Simulation summary

When one zinc atom incorporated on the cobalt sublattice of CoAl at 2.1 Å below the Al/Co-terminated (110) face is calculated with rev-vdW-DF2, the height of Zn above the clean surface's top atoms is -1.93 Å, the displacement of Zn from the lattice site is 0.21 Å, the distance from Zn to the nearest Al is 2.54 Å, the distance from Zn to the nearest Co is 2.62 Å, the Bader charge of Zn is -0.61 e and the largest displacement of a host atom is 0.28 Å.

When one zinc atom incorporated on the tantalum sublattice of TaSi2 at 0.8 Å below the silicon-terminated (10-12) face (Zn shifts off the site during geometry optimization) is calculated with rev-vdW-DF2, the height of Zn above the clean surface's top atoms is 0.55 Å, the displacement of Zn from the lattice site is 1.99 Å, the distance from Zn to the nearest Si is 2.41 Å, the distance from Zn to the nearest Ta is 2.74 Å, the Bader charge of Zn is 0.16 e and the largest displacement of a host atom is 0.85 Å.